First-principles data

| formula | system | functional | remark | mean cation CN of N | average bond length around nitrogen [Å] | mean Bader charge q$_{B}$ of nitrogen [e] | smallest nitrogen–nitrogen spacing [Å] | d$_{min}$(N–V_O) [Å] | average change in host bond vectors far from the dopant sites [Å] |
|---|---|---|---|---|---|---|---|---|---|
| slab model of the monoclinic ZrO$_{2}$ (001) surface (P21/c, free-standing, 6 cation layers) | 2×1 cell, bare, doped with 2 N for O and 1 O vacancy per 54 Å² cell, dopants in the second cation layer | r²SCAN+rVV10 | not checked against measurements; includes a move of the O vacancy to the surface | 3 | 2.055 | -1.61 | 5.78 | 3.51 | 0.02 |